Simulation summary

Cu (space group Fm-3m), randomly placed As atoms on Cu sites, 12.0 per 100 lattice sites by DFT (PBEsol) -> density 9.02 g/cm³, volume change from the perfect crystal with as many sites (uncertain by 0.5 points or more) 6.1 %